Calculated properties

| Compound | Space group | System | Theory | Remark | Result |
|---|---|---|---|---|---|
| Fe2Co4Si3Ge | Pmm2 | +2% uniaxial strain along [001], other dimensions held | PET-OMat-S (machine-learned potential) | - | strain energy per atom 4.172 meV atom⁻¹; uniaxial tensile stress (negative in compression) 5.381 GPa |
| Sr2LuBiO6 | C2/m | -0.8% biaxial strain in the (010) plane | DFT-r2SCAN | - | strain energy per atom 1.931 meV atom⁻¹; average of the two in-plane principal stresses (tension taken as positive) -2.329 GPa |
| L12 CoPt3 | - | +0.75% uniaxial strain along [110] | MACE-MPA-0 (machine-learned potential) | - | strain energy per atom 0.653 meV atom⁻¹; uniaxial tensile stress (negative in compression) 1.865 GPa |
| C4Si | R3m | -2.4% uniaxial strain along [0001] | PET-MAD-S 1.6+D3(BJ) (machine-learned potential) | - | strain energy per atom 12.91 meV atom⁻¹; uniaxial tensile stress (negative in compression) -23.33 GPa |
| Hf4FeCu3 | Pmmm | +2.4% biaxial strain in the (001) plane, other dimensions held | PET-OMat-S (machine-learned potential) | - | strain energy per atom 16.52 meV atom⁻¹; average of the two in-plane principal stresses (tension taken as positive) 6.321 GPa |
| Fe2PdMn6 | C2/m | +0.8% biaxial strain in the (001) plane | MACE-MPA-0 (machine-learned potential) | not the ground state | strain energy per atom 0.964 meV atom⁻¹; average of the two in-plane principal stresses (tension taken as positive) 1.575 GPa |
| SnS | P21/m | +3% biaxial strain in the (010) plane | DFT-r2SCAN | - | strain energy per atom 4.625 meV atom⁻¹; average of the two in-plane principal stresses (tension taken as positive) 0.928 GPa |
| Cd3Hg2Se2Te3 | Cm | +1.6% biaxial strain in the (001) plane | DFT-PBEsol | doubtful: it relaxed to a cell whose proportions differ from the given one's by over 8% | strain energy per atom 3.645 meV atom⁻¹; average of the two in-plane principal stresses (tension taken as positive) 1.201 GPa |
| SrPbSn2O6 | I-42m | +3% biaxial strain in the (100) plane, other dimensions held | PET-MAD-S 1.6 (machine-learned potential) | - | strain energy per atom 26.28 meV atom⁻¹; average of the two in-plane principal stresses (tension taken as positive) 9.758 GPa |
| SnCd3STe3 | P3m1 | -1.6% biaxial strain in the (11-20) plane | DFT-PBEsol | - | strain energy per atom 2.489 meV atom⁻¹; average of the two in-plane principal stresses (tension taken as positive) -0.710 GPa |
| MnPb4 | Fmmm | +1% biaxial strain in the (001) plane | CHGNet 0.3.0 (machine-learned potential) | not the ground state | strain energy per atom 0.714 meV atom⁻¹; average of the two in-plane principal stresses (tension taken as positive) 0.337 GPa |
| ordered In0.5Al0.5P0.25As0.75 | Cmm2 | -3% biaxial strain in the (001) plane | MACE-MPA-0 (machine-learned potential) | - | strain energy per atom 11.22 meV atom⁻¹; average of the two in-plane principal stresses (tension taken as positive) -2.465 GPa |
| molybdenum(VI) oxide (MoO3) | Cmcm | -1% uniaxial strain along [010] | rev-vdW-DF2 | - | strain energy per atom 0.288 meV atom⁻¹; uniaxial tensile stress (negative in compression) -0.279 GPa |
| Ti4AlN3 MAX phase | - | +3% biaxial strain in the (10-10) plane | r²SCAN+D3(BJ) | - | strain energy per atom 27.44 meV atom⁻¹; average of the two in-plane principal stresses (tension taken as positive) 12.61 GPa |
| AgCuAu2Sn2 | Immm | +1% uniaxial strain along [100] | PET-OMat-S (machine-learned potential) | - | strain energy per atom 0.267 meV atom⁻¹; uniaxial tensile stress (negative in compression) 0.459 GPa |
| VFe2Pd6 | Fmmm | -3% uniaxial strain along [001], other dimensions held | PET-OMat-S (machine-learned potential) | - | strain energy per atom 8.563 meV atom⁻¹; uniaxial tensile stress (negative in compression) -6.470 GPa |